DFT results

ZnPb3STe3 (Amm2), (010)-oriented surface, film thickness 11.8 Å
functional: HSEsol
calculated smallest direct gap: 1.799 eV